First-principles data

With r²SCAN+rVV10//PBE0-D3(BJ), we obtain for the gas-phase reaction Al(acac)Cl2 → Al(CH3)Cl2 + CH3C(O)CHCO (acac: acetylacetonate) (remark: the same calculation in ωB97M-V missed its lab check on main-group barriers; the saddle lies below the separated products; a bond opens before this saddle, over an unknown barrier) a transition-state enthalpy relative to reactants at 298 K, one step of 269.4 kJ mol⁻¹. With rev-vdW-DF2, we obtain for CHNH adsorbed on Mo/N-terminated β-Mo2N(001) a Bader net charge Q_ads of -0.97 e, an adsorption-induced work function shift Δφ for a surface area of 1.08 nm² per adsorbate of -0.20 eV and a highest-frequency harmonic mode of the adsorbate of 3350 cm⁻¹. With DFT (PBEsol), we obtain for A15 Ta3Sn (cell and coordinates from the r²SCAN meta-GGA) a ρ₀λ product (constant mean free path approximation) of 10.4 ×10⁻¹⁶ Ω m². With LAK, we obtain for Co2 Ga7 Mg3 [C2/c, No. 15] (structure optimized with r2SCAN, axes chosen so that b > c > a) a ρ×λ figure of merit (constant mean free path, from the isotropic average of the conductivity tensor) of 21.3 ×10⁻¹⁶ Ω m².